Q: What does DFT (r2SCAN) give for B(i) in zinc-blende SiGe in F-43m, cubic (atomically ordered alloy, global-minimum geometry for each charge state q) (remark: not checked against measurements)?
A: The ΔV_rel (q = -1, E_F = E_V) is 3.0 Å3, the relaxation volume for q = -1, E_F at the CBM is 5.8 Å3, the biaxial strain coefficient of the defect formation energy ((001) plane, tensile positive), lowest value over all orientations, charge state -1, Fermi energy at the valence-band edge is -84 meV/%, the (dE_f/dε_∥)_max over orientations, (001) biaxial strain, tension positive, q = -1, E_F = E_VBM is 12 meV/%, the strain sensitivity of the defect formation energy under [110] uniaxial tensile stress, signed minimum over orientations (q = -1, Fermi level at VBM) is -150 meV/% and the formation energy change per unit tensile strain under [110] uniaxial stress, highest value over orientations, q = -1, E_F at the valence band maximum is 68 meV/%.